When BeSb2 (space group P42/ncm) is calculated with r2SCAN+rVV10, the volume is 27 Å³ per atom. We ran r²SCAN on Na4Sn2OsVO12 (space group P-1) (remark: the magnetic order is undecided) and found that its magnetic moment is 0.1 μB per atom.